* Pt2Si3(0001) in P63/mmc, d_slab = 6.1 Å: revPBE+SOC density of electronic states g(E) within roughly 0.2 eV on either side of the Fermi level 0.361 states/eV per atom
* Sc2InN3, (001) slab, roughly 10 Å in thickness, a {110} face of the cubic parent, outermost scandium substituted with yttrium: GGA-PBE E_vac − E_CBM 2.3 eV
* TiNiSi2(100) in Pmn21, d_slab = 3.8 Å: r²SCAN electron work function 4.6 eV
* wurtzite ZnS in P63mc, (10-10) surface, 13.1 Å film: GGA-PBEsol specific surface energy 0.5 J m⁻²
* TlIn2SbS4 in I-42m: GGA-PBE density 4.769 g cm⁻³, mean nearest-neighbour distance 2.682 Å, lattice parameter along the a axis 7.788 Å, length of lattice vector c 7.852 Å, average nearest-neighbor distance around Tl (CN = 4) 3.220 Å, average nearest-neighbor distance around In (CN = 4) 3.176 Å
* Hf2SnSiO8 in I-4m2, Zr substituting for Hf (4-fold site), 1 in 4: r²SCAN lattice parameter along the a axis 6.696 Å, length of lattice vector c 6.381 Å, ⟨d_NN⟩ (dopant site, 4-fold coordination) 2.064 Å, relative variation of the volume per atom 0.594 %
* RuCo2(0001) in P-3m1, d_slab = 12.2 Å: GGA-PBEsol (remark: not the ground state) specific surface energy 2.7 J m⁻²
* ordered Na0.5Li0.5Cl0.5Br0.5 in R3m, neutral lithium vacancy (VLi), supercell of 28 atoms: SCAN computed largest energy gap near the Fermi level 5.293 eV, computed energy of the lowest unoccupied state relative to the highest occupied state 0.000 eV
* SbCrO3 in R32: GGA-PBE atomic volume 13 Å^3/atom
* AlCu in R-3m, neutral copper-on-aluminum antisite defect (CuAl), Cu-rich limit, 32-atom supercell: PET-OMat-S (machine-learned potential) defect formation enthalpy ΔH_f -0.3 eV
* TiCuAl4(010) in Amm2, d_slab = 3.9 Å: EAM (force field) specific surface energy 1.2 J m⁻²
* Th2FeReB8 in Amm2: PET-OMat-S (machine-learned potential) transverse elastic wave velocity in the polycrystal 4.058 km s⁻¹, Debye temperature derived from elastic moduli 602.6 K
* Ga4Al3As7 in Cm, neutral Al vacancy (site 1 of 3), 42-atom cell: GGA-PBE (remark: doubtful) total magnetic moment per cell 0.992 μB
* D019 Ti3Ga in P63/mmc, (0001) surface, 16.1 Å film: LDA (remark: doubtful: it includes the strain energy of another functional's geometry) specific surface energy 2.3 J m⁻²
* SO6I2 in C2/c, isolated sheet, 2-layer slab: PBE+D3(BJ) computed band gap E_g 2.0 eV
* ThCoSi3(100) in I4mm, d_slab = 12.4 Å: GGA-PBEsol computed band gap E_g 0.0 eV
* BiSbTe3, selenium atom occupying a tellurium lattice site (SeTe) (next to 2 Bi and 1 Sb) in a sheet, sublattice concentration 1/12: HSE06@PBE computed largest energy gap near the Fermi level 1.213 eV, computed energy of the lowest unoccupied state relative to the highest occupied state 1.213 eV
* CoNiSi2(010) in Pmn21, d_slab = 15.5 Å: RPBE density of electronic states g(E) within roughly 0.2 eV on either side of the Fermi level 0.556 states/eV per atom
* ordered Sc0.6Al0.2Ga0.2N in Imm2: GGA-PBE atomic volume 11 Å^3/atom
* MoGe2 in Pnma, (100) surface, 6.3 Å film: GGA-PBEsol electron work function 4.8 eV
* ordered SnS0.5Se0.5(100) in Pmn21, d_slab = 4.1 Å: GGA-PBEsol computed band gap E_g 0.8 eV
* MgCd2Zn3O6 in C2: GGA-PBE K_0 112 GPa
* 2H-SiC in P63mc: GGA-PBEsol computed minimum direct band gap 3.841 eV; vs lab value: SiC (3C, F-43m): smallest direct gap 6.0 eV (298 K)
* Bi2Te2Se in R-3m, isolated sheet, layer number N = 1: PBE+D3(BJ) E_vac − E_CBM 4.4 eV
* ZnSiN2 in R3m, neutral lithium interstitial (Li_i), 28-atom cell, μ_i = μ_i(pure element): GGA-PBE defect formation enthalpy ΔH_f 0.5 eV
* ordered Mg0.5Zn0.5O in Cm: GGA-PBE lattice parameter along the a axis 21.63 Å, cell length b 3.299 Å, length of lattice vector c 5.692 Å
* ordered W0.6Mo0.4(100) in C2/m, d_slab = 19.5 Å: LDA electron work function 4.6 eV
* WIrRu2O8 in P2/m: GGA-PBE average nearest-neighbor distance around Ru (CN = 6) 2.014 Å, average nearest-neighbor distance around Ir (CN = 6) 1.994 Å
* GeBi3SbTe7 in P3m1, neutral antimony-on-bismuth antisite defect (SbBi) (site 3 of 3), supercell of 36 atoms: rev-vdW-DF2 mean outward NN displacement Δr around the defect -0.049 Å, displacement d_max of the most displaced host atom 0.068 Å
* PbZnPF(100) in P4/nmm, d_slab = 4.0 Å: HSE06@PBE ionization energy 5.0 eV
* w-BN(11-20), d_slab = 8.9 Å: GGA-PBE specific surface energy 2.2 J m⁻²
* MgSiO3, (100) slab, thickness: approx. 12 Å, indexing: ordered cell, substitution: Se for outermost O: GGA-PBEsol mean nearest-neighbour distance 1.764 Å, out-of-plane distance between the outermost atoms 13.54 Å, distance from a substituted site to the nearest host atom in the film 2.195 Å